r²SCAN+rVV10 predicts that Ag/Ag(110), single adatom has a distance to the nearest Ag atom (at the easiest hop's saddle) of 2.64 Å, a height above the clean surface's outermost atom (at the easiest hop's saddle) of 1.22 Å, a Bader charge (at the easiest hop's saddle) of -0.01 e and a magnitude of its Hirshfeld spin moment (at the easiest hop's saddle) of 0.00 μB.